crystal & space group & experiment & functional & result \\
\hline
Np(OH)₂Cl & P2₁/m & - & r²SCAN shifted to the HSE06 gap & n (λ = 589 nm, E nearly ⊥ bc) 1.86; n (λ = 589 nm, E at 8° to c) 1.90; n (λ = 589 nm, E at 6° to b) 1.92 \\
LaPuNIBr₂ & C2/m & - & r²SCAN+rVV10 shifted to the HSE06 gap & refractive index at 589 nm nearly normal to the ab plane 2.23; refractive index for 589 nm light polarised at an angle of 8° to the a-axis 2.28; index of refraction for b-polarized light (589 nm) 2.33 \\
RbAcPdO₃ & C2/m & - & r²SCAN shifted to the HSE06 gap & n (λ = 589 nm, E at 3° to c) 2.00; n (λ = 589 nm, E nearly ⊥ bc) 2.27; index of refraction for b-polarized light (589 nm) 2.40 \\
RbPaTe₂Cl & P2₁/m & - & r²SCAN+rVV10 shifted to the HSE06 gap & refractive index for 589 nm light polarised at an angle of 3° to the a-axis 2.11; refractive index at 589 nm nearly normal to the ab plane 2.28; index of refraction for b-polarized light (589 nm) 2.49 \\
YIrF₆ & R-3 & - & r²SCAN shifted to the HSE06 gap + SOC & refractive index perpendicular to the c axis at 589 nm 1.57; nc(589 nm) 1.59 \\
CsBiBeS₃ & P2₁/m & - & r²SCAN+rVV10 shifted to the HSE06 gap & refractive index for 589 nm light polarised at an angle of 13° to the a-axis 2.39; index of refraction for b-polarized light (589 nm) 2.68; n (λ = 589 nm, E at 33° to c) 2.70 \\
diaspore (AlO(OH)) & Pnma & refractive index 1.72 (diaspore, at 589 nm, single value), refractive index 1.75 (diaspore, at 589 nm) & r²SCAN shifted to the HSE06 gap & RI at 589 nm (along a) 1.68; index of refraction for b-polarized light (589 nm) 1.66; nc(589 nm) 1.70 \\
BaCa₂Ti₂H₁₄ & I4/mmm & - & r²SCAN shifted to the HSE06 gap & refractive index perpendicular to the c axis at 589 nm 2.18; nc(589 nm) 2.50 \\
Na₂Sc₂PaS₆ & C2/m & - & r²SCAN shifted to the HSE06 gap & refractive index for 589 nm light polarised at an angle of 5° to the a-axis 2.04; index of refraction for b-polarized light (589 nm) 2.10; refractive index at 589 nm nearly normal to the ab plane 2.15 \\
Cs₂ZrBr₅Cl & I4mm & - & r²SCAN+rVV10 shifted to the HSE06 gap & refractive index perpendicular to the c axis at 589 nm 1.96; nc(589 nm) 1.93 \\
Ca₂CuF₆ & Cmce & - & r²SCAN shifted to the HSE06 gap & RI at 589 nm (along a) 1.48; index of refraction for b-polarized light (589 nm) 1.46; nc(589 nm) 1.46 \\
CsCaHCl₂ & P4/mmm & - & r²SCAN+rVV10 shifted to the HSE06 gap & refractive index perpendicular to the c axis at 589 nm 1.71; nc(589 nm) 1.69 \\
C₁₀H₁₆N₄O₈P₂ & P-1 & - & r²SCAN+rVV10 shifted to the HSE06 gap & refractive index for 589 nm light polarised at an angle of 44° to the a-axis 1.55; n (λ = 589 nm, E at 23° to c) 1.81; refractive index for 589 nm light polarised at an angle of 48° to the a-axis 2.31 \\
MgNiFe₄O₈ & R3m & - & r²SCAN+U shifted to the HSE06 gap & refractive index perpendicular to the c axis at 589 nm 2.23; nc(589 nm) 2.16 \\
AuAsO₄ & I-4 & - & r²SCAN shifted to the HSE06 gap & refractive index perpendicular to the c axis at 589 nm 2.30; nc(589 nm) 1.88 \\
TlCa2MnCl8 & P2/m & - & r²SCAN+U+rVV10 shifted to the HSE06 gap & n (λ = 589 nm, E at 30° to c) 1.65; refractive index for 589 nm light polarised at an angle of 30° to the a-axis 1.89; index of refraction for b-polarized light (589 nm) 2.15 \\